the reaction Ir(CH2CHCH2)* + O* → Ir* + CH2CH(CH2)O* on Ir(100) | optB88-vdW//rev-vdW-DF2 (remark: the same calculation in rev-vdW-DF2 missed its lab check; the saddle is only one stage's, and another may be higher; DFT didn't follow the whole path; an earlier saddle may be higher) | energy barrier measured from the isolated adsorbed reactants 1.28 eV
the reaction Ni(tmeda)Cl* + AlH3Cl* → NiH(tmeda)Cl* + AlH2Cl* on Al-terminated NiAl(100), tmeda: tetramethylethylenediamine | optB88-vdW//rev-vdW-DF2 (remark: the same calculation in rev-vdW-DF2 missed its lab check) | energy barrier measured from the isolated adsorbed reactants 0.12 eV
reaction Si2H6* + Br* → SiH3SiH2* + HBr* on Si-terminated TaSi2(10-12) precovered with 7.9 Br per nm², 1.53 nm² surface supercell | optB88-vdW//rev-vdW-DF2 (remark: the same calculation in rev-vdW-DF2 missed its lab check on clean surfaces' barriers; the surface itself rearranges; it may split as it lands; the layer rearranges into a higher form than its reference, and a lower one may exist; an adsorbed state may be short-lived; the layer has a lower arrangement that the search missed; the barrier may be too high, as the path starts above the reactants' lowest state; may include a further rebuilding of the surface) | energy barrier measured from the isolated adsorbed reactants 1.82 eV
reaction Ru(C6H6)(chd)* + O* → Ru(cyclo[CH2CHCHCHCHCH])(C6H6)* + OH* on Ru(10-15) precovered with 5.9 O per nm², 1.69 nm² cell, chd: 1,3-cyclohexadiene | r2SCAN+rVV10//rev-vdW-DF2 (remark: the same calculation in rev-vdW-DF2 missed its lab check on clean surfaces' barriers; the layer rearranges into a higher form than its reference, and a lower one may exist; an adsorbate's ring lies on the surface, and has nearly left its metal; the barrier may be far too high, as the path may not begin at the reactant's lowest pose; the search may have missed a lower arrangement of the layer) | energy barrier measured from the isolated adsorbed reactants 1.77 eV
Al(CH3)2* + ZrCl4* → Al(CH3)2Cl* + ZrCl3* over Al-terminated ZrAl3(110) in the D0_23 structure | optB88-vdW//rev-vdW-DF2 (remark: the same calculation in rev-vdW-DF2 missed its lab check) | energy barrier measured from the isolated adsorbed reactants 0.82 eV
reaction HCl* + O* → OH* + Cl* on Al/Cu-terminated θ-CuAl2(101) | r2SCAN+rVV10//rev-vdW-DF2 (remark: the same calculation in rev-vdW-DF2 missed its lab check) | energy barrier measured from the isolated adsorbed reactants 0.03 eV
reaction Ti(N(CH3)2)2Cl2* + H* → Ti(N(CH3)2)2Cl* + HCl* on Si-terminated C49-TiSi2(021) (axes a < c < b) | optB88-vdW//rev-vdW-DF2 (remark: the same calculation in rev-vdW-DF2 missed its lab check) | energy barrier measured from the isolated adsorbed reactants 1.51 eV
Al(C2H5)2* + NiCl2* -> Al(C2H5)2Cl* + NiCl* on Al-terminated Ni2Al3 (10-11) | RPBE//rev-vdW-DF2 (remark: the saddle is only one stage's, and another may be higher; DFT didn't follow the whole path) | energy barrier measured from the isolated adsorbed reactants 0.46 eV
reaction Co(iPr-amd)2* + H* → Co(iPr-amd)* + HiPr-amd* on Co(0001), HiPr-amd: N,N'-diisopropylacetamidine, iPr-amd: N,N'-diisopropylacetamidinate | optB88-vdW//rev-vdW-DF2 (remark: the same calculation in rev-vdW-DF2 missed its lab check; a lower minimum lies just before the saddle; DFT didn't follow the whole path) | energy barrier measured from the isolated adsorbed reactants 0.98 eV
surface reaction MoO2F2(ads) + Zn(ads) → MoO2F(ads) + ZnF(ads) on Mo(110) bearing 14.3 preadsorbed Zn per nm², 1.12 nm² surface supercell | RPBE//rev-vdW-DF2 (remark: the barrier may be too low, as DFT didn't follow the whole path; only an estimate, as no saddle converged) | energy barrier measured from the isolated adsorbed reactants 0.30 eV
the reaction NH3* + Br* → NH2* + HBr* on W(110) | rev-vdW-DF2 (remark: this method missed its lab check; a lower path, on which other bonds change too, may exist) | energy barrier measured from the isolated adsorbed reactants 1.85 eV
the reaction Si2H6* + Br* → SiH3SiH2* + HBr* on Si-terminated tetragonal MoSi2(112) precovered with 6.5 Br per nm², 1.24 nm² cell | rev-vdW-DF2 (remark: this method missed its lab check on clean surfaces' barriers; the surface itself rearranges; the layer has a lower arrangement that the search missed; the barrier may be too high, as the path starts above the reactants' lowest state; the layer rearranges into a higher form than its reference, and a lower one may exist) | energy barrier measured from the isolated adsorbed reactants 2.09 eV